First-principles data

According to HISS, a (001)-oriented pyrite palladium pernitride surface (No. 205) (7.3 Å film) has a calculated energy band gap of 0.4 eV.

At the GGA-PBEsol level, the (11-20) surface of K6O2Se (P-31m) (3.4 Å film) shows a calculated energy band gap of 1.0 eV.

At the GGA-PBEsol level, the (11-20) surface of AgCu4Al3 (P3m1) (6.8 Å film) shows a calculated energy band gap of 0.0 eV.

According to r2SCAN+SOC, a (100)-oriented ordered Pt$_2$Ge$_{0.2}$Si$_{0.8}$ surface (No. 12) (10.2 Å film) has a calculated energy band gap of 0.0 eV.

According to HSE, a (100)-oriented VPt$_2$Pd$_6$ surface (No. 69) (3.8 Å film) has a calculated energy band gap of 0.0 eV.

According to r²SCAN, a (101)-oriented Ca$_3$Ag$_2$ surface (No. 127) (11.4 Å film) has a calculated energy band gap of 0.0 eV.

According to HSE, a (100)-oriented MgLaPd$_2$Zn surface (No. 119) (8.0 Å film) has a calculated energy band gap of 0.0 eV.

According to DFT-LDA, Al2BNAsP (Cm) has a calculated energy band gap of 0.3 eV.

According to DFT-LDA, a sheet of SiTe (R-3m) (3 layers) has a calculated energy band gap of 0.0 eV. In the lab, bulk SiTe (amorphous) shows an optical gap of 1.24 eV (mobility edge to mobility edge transition, pump-probe reflectivity).

At the HISS level, a (100)-oriented α-thorium tetrachloride surface (12.9 Å film) shows a calculated energy band gap of 6.2 eV.

According to HSE, a (100)-oriented SrAu$_5$Ga surface (No. 119) (10.7 Å film) has a calculated energy band gap of 0.0 eV.

According to HISS, the (10-10) surface of Sc2Co3Si (P63/mmc) (4.3 Å film) has a calculated energy band gap of 0.0 eV.

According to HSE06+D3(BJ), a 2D sheet of ordered PtSe$_{1.5}$Te$_{0.5}$ (No. 6) (2 layers) has a calculated energy band gap of 0.5 eV.

According to r²SCAN, CuGaGe (No. 216) has a calculated energy band gap of 0.0 eV.

According to rev-vdW-DF2, a (110) film of Mg2AuAg (about 9 Å thick) has a calculated energy band gap of 0.0 eV.

According to HSE, CaSnSeO$_6$ (No. 149) has a calculated energy band gap of 4.2 eV.

According to LMBJ, ordered Hf$_{0.5}$Zr$_{0.5}$Cl$_2$ (No. 6) has a calculated energy band gap of 1.1 eV.

At the HSE level, a (110)-oriented Mn$_3$Pt$_2$Ni$_5$ surface (No. 47) (6.3 Å film) shows a calculated energy band gap of 0.0 eV.

At the rev-vdW-DF2 level, NbW$_3$Mo$_2$ (No. 74) shows a calculated energy band gap of 0.0 eV.

According to HISS, a (001)-oriented pyroxene-type BiGaO$_3$ surface (14.9 Å film) has a calculated energy band gap of 3.5 eV.

According to HSE, the (11-20) surface of Mo2CrRuN4 (P3m1) (4.2 Å film) has a calculated energy band gap of 0.0 eV.

According to MS-B86bl, PdPtNi$_6$B$_4$ (No. 38) has a calculated energy band gap of 0.0 eV.

At the HSEsol level, TaIrZn$_2$ (No. 119) shows a calculated energy band gap of 0.4 eV.

According to r2SCAN+rVV10, Ga$_2$S$_5$ (No. 12) has a calculated energy band gap of 1.6 eV.